Simulation summary

InGaAl2N3Sb (space group Pm)
functional: HSE06
remark: without LO-TO splitting
highest optical phonon frequency at Γ: 828 1/cm

BiAuTe₂ (space group R3̄m)
functional: PET-OMat-S (machine-learned potential)
remark: without LO-TO splitting
highest optical phonon frequency at Γ: 201 1/cm

AgAu₂TeSe₃I (space group Cm)
functional: GGA-PBEsol
remark: without LO-TO splitting
highest optical phonon frequency at Γ: 213 1/cm

CdZnSeTe (space group I2₁2₁2₁)
functional: HSE06
remark: without LO-TO splitting
highest optical phonon frequency at Γ: 191 1/cm

SnHg₂ZnTe₄ (space group R3m)
functional: PET-OMat-S (machine-learned potential)
remark: without LO-TO splitting
highest optical phonon frequency at Γ: 154 1/cm

Ti₄ZrC₄ (space group I4/m)
functional: GGA-PBEsol
remark: without LO-TO splitting
highest optical phonon frequency at Γ: 643 1/cm

CuPt-ordered GaAlAs₂
functional: r²SCAN
remark: without LO-TO splitting
highest optical phonon frequency at Γ: 364 1/cm

SrCa₃O₄ (space group Pm3̄m), ε_biax = +3% in the (001) plane
functional: r²SCAN
remark: without LO-TO splitting
highest optical phonon frequency at Γ: 426 1/cm

YPt₃P (space group P4mm), -3% equibiaxial strain in (001), other strain components zero
functional: GGA-PBEsol
remark: without LO-TO splitting
highest optical phonon frequency at Γ: 494 1/cm

Cs₃KTe₂ (space group P4̄m2)
functional: r²SCAN
remark: without LO-TO splitting
highest optical phonon frequency at Γ: 89 1/cm

Ti₃N₂ (space group R3̄m), same cell size and shape as Hf₃N₂
functional: GGA-PBEsol
remark: without LO-TO splitting
highest optical phonon frequency at Γ: 468 1/cm

PdIn (space group Pm3̄m), ε_biax = -2% in the (111) plane
functional: r²SCAN
remark: without LO-TO splitting
highest optical phonon frequency at Γ: 160 1/cm